Computed values

According to HSE06+D3, Pt2SBr2 (I-4m2) has a volume of 21 Å³/atom.
According to r2SCAN, CuNiGa4S8 (P1) has a calculated least direct gap of 0.47 eV.
According to r2SCAN, LiNbN2 (Pmma) has a volume of 12 Å³/atom.
According to r2SCAN, Ba3Hf3O6(BO3)2 (P-62m) has an energy of formation of -3.4 eV/atom.
At the r2SCAN level, MnPb8O (P3m1) shows a net moment of 0.0 μB/atom.
According to r2SCAN, LiCaAg2P2 (P-3m1) has a shear modulus of 24.9 GPa and a Young's modulus of 66.6 GPa.
According to r2SCAN, KTaSiO5 (P-3m1) has a net moment of 0.0 μB/atom.
According to HSE06, Bi2Ge2Te5 (P-3m1) has a calculated band gap of 0.3 eV.
According to r2SCAN, hexagonal Dy2O3 has an energy of formation of -3.9 eV/atom. Measurements on Dy2O3 (cubic, Ia-3) find a formation enthalpy of -1865.2 kJ/mol (298 K).
At the r2SCAN with spin-orbit coupling level, KMgP (P4/nmm) shows a spin splitting at the valence edge in r2SCAN of 0.000 meV, a Rashba coefficient of the valence edge in r2SCAN of 0.00 eV Å, a spin splitting at the conduction edge in r2SCAN of 0.000 meV, a Rashba coefficient of the conduction edge in r2SCAN of 0.00 eV Å and a valley splitting of the valence edge in r2SCAN of 0.000 meV.
According to PBE, Gd2MnTiO6 (P21/c) has an energy of formation of -2.9 eV/atom.
At the r2SCAN level, K2CuO3 (Cmc21) shows a largest atomic moment of 1.05 μB and a magnetisation of 0.32 T.
At the PBE level, rocksalt ScS (Fm-3m) shows a shear modulus of 53 GPa and a Young's modulus of 134 GPa.
According to r2SCAN, Rb2MnCl4 (Pbam) has an energy of formation of -2.0 eV/atom.
According to r2SCAN+rVV10, Sr2CuAlO4 (Fmm2) has an energy of formation of -2.6 eV/atom.
At the HSE06 level, Li5PrO4 (I-4) (remark: 4f levels left out) shows a calculated least direct gap of 4.37 eV.